DFT results

Within DFT (r2SCAN), a regular Si-Si bond with added H and NH2 near the interface of nitrided SiO2 on Si(001) (at a depth of 1.2 Å in the Si from interface 1) (remark: one site in one model; this method missed its lab check) is found to have a Si-H bond length, charge state 0 of 1.557 Å, a harmonic ν(Si-H) at charge state 0 of 1745 cm^-1, an anharmonic Si-H stretch vibration wavenumber, q = 0 of 1657 cm^-1, a Si-D stretch frequency in the harmonic approximation, charge state 0 of 1256 cm^-1 and an anharmonic Si–D stretching-mode wavenumber (q = 0) of 1208 cm^-1.
Within DFT (r2SCAN), an O vacancy with added H and OH near the interface of nitrided SiO2 on the polar faces of 4H-SiC (0.9 Å into nitrided a-SiO₂ from interface 1 (Si-face 4H-SiC(0001)/SiO₂)) (remark: one site in one model; this method missed its lab check) is found to have a Si-H bond length, charge state 0 of 1.462 Å, a harmonic ν(Si-H) at charge state 0 of 2335 cm^-1, an anharmonic Si-H stretch vibration wavenumber, q = 0 of 2274 cm^-1, a Si-D stretch frequency in the harmonic approximation, charge state 0 of 1680 cm^-1 and an anharmonic Si–D stretching-mode wavenumber (q = 0) of 1648 cm^-1.